* Mo2C (Pbcn, #60), cleavage fracture on (010) planes, ζ-Fe2N-type (a < c < b), cut across an interplanar spacing of 1.54 Å, both surfaces exposing Mo and C: r²SCAN number of broken bonds per unit area 16.3 per nm², longitudinal elastic constant normal to the plane 504 GPa